Computed values

Task: estimate the r2SCAN+rVV10 result for Tl₂HgPaBr₆ (space group P1, No. 1).
Answer: mean Bader effective charge Q_B of Tl 0.68 e, mean Bader effective charge Q_B of Hg 0.04 e, mean Bader effective charge Q_B of Pa 2.31 e and mean Bader effective charge Q_B of Br -0.62 e

Q: What does r2SCAN give for Y₂TiRh₄P₃ (space group P4̄m2, No. 115)?
A: The 4d-projected local density of states at the Fermi level per eV per yttrium atom is 0.55, the 3d-projected local density of states at the Fermi level per eV per titanium atom is 1.17, the 4d-projected local density of states at the Fermi level per eV per rhodium atom is 0.36 and the 3p-projected local density of states at the Fermi level per eV per phosphorus atom is 0.27.